Computed values

Compound	Symmetry	Functional	Remark	ΔE_mix vs. P1 Cd₃Hg₃S₄Se₂ and P1 Zn₃Cd₃S₄Se₂ [meV/atom]
Cd₃HgS₄Se₂Zn₂	P1	sX-LDA	doubtful: it includes the strain energy of another functional's geometry	-3.683